Ga₃AlPAs₃ (space group Pmm2, No. 25), -3% uniaxial strain along [100] by PET-OMat-S (machine-learned potential) => volume per atom 22.6 Å³/atom